First-principles data

We ran PBEsol on HSE06 geometries on the hafnium–vacancy complex (Hf<sub>La</sub>–V<sub>La</sub>) in hexagonal lanthanum oxide (P-3m1) (charge +1, spin 1/2, about C1 symmetry, nucleus: La with 8 O at 2.29 to 2.95 Å, 2.79 Å from the atom with the most spin) (remark: a lower, rearranged state exists; the isotropic part lacks core polarization) and found that its isotropic ¹³⁹La hyperfine coupling a is -8.15 MHz and its axial ¹³⁹La hyperfine coupling b (A∥ = a + 2b) is 3.19 MHz.